compound  case  theory  remark  transition-state level, with the zero of energy at the separated reactants [eV]  ETS − EIS, with the adsorbed state as initial state (IS) [eV]
bare Cu(111)  reaction Hf(NMe2)4 → C8H23HfN4* + H* (by C-H scission; Hf(NMe2)4 = tetrakis(dimethylamido)hafnium) at a full inhibitor layer of 1,3-diisopropylimidazol-2-ylidene (bound by IiPr → IiPr*; 1.3 per nm²), less one molecule per cell,, 1.48 nm² cell  r2SCAN+rVV10  not checked against measurements; an unconfirmed saddle  -0.80  0.85